## VGeAl (Fdd2)
GGA-PBEsol results
formation energy: -0.3 eV/atom

## ordered Mg$_{0.5}$Zn$_{0.5}$O (P3m1)
PBE+D3(BJ) results
remark: doubtful: it includes the strain energy of another functional's geometry
formation energy: -2.0 eV/atom